First-principles data

crystal	space group	theory	volume per atom [Å³/atom]
Ag2AsPN4	I-4	PET-OMAD-S (machine-learned potential)	11.8